DFT-PBEsol run on W (space group Im3̄m, No. 229), Nb on W's site at the 1/2⟨111⟩ 71° mixed dislocation, Burgers vector 1/2⟨111⟩, line along ⟨111⟩, glide plane (110), one defect per 8.2 Å of line finished: nearest-neighbor distance of Nb at the dislocation core = 2.73 Å, net charge of Nb at the dislocation core from Löwdin population analysis = 0.12 e, distance from the dislocation core center to the most stable site = 2.4 Å, excess Voronoi volume of the lowest-energy site, evaluated in the undecorated dislocation core = 13.0 %
optB88-vdW//rev-vdW-DF2 run on H transfer to the surface (SiH₃Cl* → SiH₂Cl* + H*) on the Si-terminated CoSi₂(111) slab with a preadsorbed Co layer of 5.4 atoms nm⁻², 1.12 nm² cell (remark: not checked against measurements; an adsorbed state may be short-lived; it may split as it lands) finished: ΔEr (each adsorbed species calculated separately) = -0.17 eV
harmonic transition-state theory on r²SCAN+rVV10//rev-vdW-DF2 run on Cl transfer from adsorbed SiHCl₃ to the surface, leaving adsorbed SiHCl₂, on Si-terminated C54-TiSi₂(111) already bearing 4.4 CH₃CH(CH₃)O per square nanometer, 1.36 nm² cell (remark: the same calculation in rev-vdW-DF2 missed its lab check on clean surfaces' barriers; the surface itself rearranges; the layer rearranges into a lower form than its reference; the layer has a lower arrangement that the search missed; counts from the reactant's rearranged layer; the search may have missed a lower arrangement of the layer; the barrier may be too low, as DFT didn't follow the whole path; a lower path may have been missed) finished: log10 of the forward rate constant in s⁻¹ at 200 °C = -6.6, log10 of the forward rate constant in s⁻¹ at 300 °C = -3.2, log10 of the forward rate constant in s⁻¹ at 400 °C = -0.8
DFT (r2SCAN) run on Mg-doped polar orthorhombic ZrO₂ (Pca2₁) with Mg on 6.25% of cation sites and charge-compensating vacancies on 3.12% of O sites, clamped to the polar phase's (001) plane at -2% biaxial strain, in its own lowest orientation, one quasi-random Zr30Mg2O62 cell (remark: not checked against measurements) finished: energy with respect to the monoclinic-phase film = 17.8 meV per formula unit
B3LYP-D4/C-PCM run on transition state 2 of the aqueous H₃O⁺ acid hydrolysis cleaving Ge-O in Ge(OH)₃-OGe(OH)₃, a cluster representing GeO₂, 6 further explicit waters, etchant at 1 mol/L, associative path; at this point: H transfer finished: Ge-O bond distance (bond to the leaving group) = 1.905 Å, magnitude of the imaginary vibrational frequency = 574 cm-1
DFT (r2SCAN) run on amorphous Ga-Zn oxide (Ga:Zn = 5:1), O atom (bonded to 3 Ga; 2.67 Å from the defect) at interstitial H (charge -1; as H on metal; nearest metals Ga at 1.6 Å, Ga at 2.7 Å, Ga at 3.2 Å, Ga at 3.2 Å and Zn at 3.4 Å) (remark: such values missed their lab check; a learned potential made the glass; usually not the lowest form at this charge; includes a lasting rearrangement of the glass) finished: ¹⁷O quadrupolar coupling constant C_Q = 5.10 MHz, electric field gradient asymmetry parameter = 0.54
rev-vdW-DF2 + harmonic transition-state theory run on inward nitrogen diffusion at ScSi(010) (Sc-terminated), axes c < a < b, the most weakly bound atom of an adsorbed layer of 10.3 N atoms/nm² (6 per cell), with the others left on the surface, from its most stable site on the surface to that up to 2.15 Å deep (remark: not checked against measurements) finished: lg(k/s⁻¹) at 200 °C = -5.1, lg(k/s⁻¹) at 300 °C = -2.0, lg(k/s⁻¹) at 400 °C = 0.3
HSE06 ΔSCF on r²SCAN+rVV10 geometries run on OH-terminated m-HfO₂(1̄11) (terminal OH: 2.3 nm⁻², bridging OH: 2.3 nm⁻²), surface O atom (bonded to Hf, and to Sn of the adsorbate; level with the adsorbate-free surface's top heavy atom) beside the adsorbed product of the step O-H* + O-Sn(NMe2)3* → (O)2Sn(NMe2)2* + HNMe2 (earlier: Sn(NMe2)4 binds at O-H and loses NMe2 as HNMe2), coverage 0.76 per nm² (remark: its lab check passed, but had no case like this; the product may have lower forms) finished: O 1s core ionization energy (relative to the vacuum level of the surface with no adsorbate, calibrated using one experimental peak) = 534.78 eV, ΔBE(O 1s) vs. the substrate peak = -0.41 eV
PBEsol on HSE06 geometries run on SiO2 on the polar faces of 4H-SiC, Si vacancy (charge +2; 6.4 Å into the 4H-SiC from the interface at the C face (000-1) of 4H-SiC; nearest its centre are C at 0.5 Å, C at 1.6 Å and C at 1.6 Å) in a stack (remark: atoms' shifts narrowly missed their lab check; one small model of the interface; atoms move off their sites) finished: defect-induced Si 2p BE shift without final-state effects (mean of 3 atoms 3.1 Å from the defect center, lower signed value of the 2 site types there) = 0.90 eV, defect-induced Si 2p BE shift without final-state effects (mean of 2 atoms 3.1 Å from the defect center, higher signed value of the 2 site types there) = 1.27 eV, defect-induced initial-state ΔEB(Si 2p) for one atom at a distance of 3.2 Å from the defect center = 1.29 eV
harmonic transition-state theory on r²SCAN+rVV10//rev-vdW-DF2 run on the reaction SiH3Cl* → SiH2Cl* + H* on Si-terminated NiSi2(111) precovered with 15.6 Ni per nm², 1.15 nm² cell (remark: the same calculation in rev-vdW-DF2 missed its lab check on clean surfaces' barriers) finished: log10 of the forward rate constant in s⁻¹ at 200 °C = 11.8, log10 of the forward rate constant in s⁻¹ at 300 °C = 12.1, log10 of the forward rate constant in s⁻¹ at 400 °C = 12.2, log10 of the reverse rate constant in s⁻¹ at 300 °C, per site at unit coverages = 10.2, log10 of the reaction probability per gas-surface collision at 300 °C = 0.0
hybrid DFT (HSE06) run on 3C-GaP, Pt replacing Ga (PtGa), charge +1, spin 1, about Cs symmetry, nucleus: P with 4 Ga at 2.35 to 2.36 Å, 5.96 Å from the atom with the most spin, mean of 2 alike (remark: the ground state is unsure) finished: local spin population from Voronoi analysis = 0.036 electrons, s contribution to the site's PAW-sphere spin magnetisation = 0.002 electrons, site-projected net spin of p character (PAW sphere) = 0.022 electrons
LAK on r²SCAN geometries run on amorphous In-Ga oxide (In:Ga = 2:1), Ga atom (bonded to 4 O; 2.79 Å from the defect) at an O vacancy (charge +2; the missing O was bonded to 1 In and 2 Ga; nearest metals Ga at 2.1 Å, In at 2.2 Å, Ga at 2.6 Å, Ga at 2.8 Å and In at 3.6 Å) (remark: such values missed their lab check; a learned potential made the glass; includes a lasting rearrangement of the glass; the sign means little, as η is near 1) finished: nuclear quadrupole coupling constant C_Q of ⁷¹Ga = 20.5 MHz